Computed values

Formula & Space group & Case & Functional & Remark & Isotropic hyperfine parameter a for zirconium-91 [MHz] \\
\hline
monoclinic ZrO$_{2}$ & P2$_{1}$/c & Mg–C complex (Mg$_{\mathrm{Zr}}$–C$_{\mathrm{O}}$), charge +1, spin 1/2, on the O site with 3 Zr at a mean 2.09 Å, about C1 symmetry, nucleus: Zr with 6 O at 2.02 to 2.33 Å and 1 C at 2.36 Å, 2.36 Å from the atom with the most spin & HSE06 & this charge is never the stable one; the isotropic part is numerically unsure by about 3 MHz; the isotropic part lacks core polarization & -2.35 \\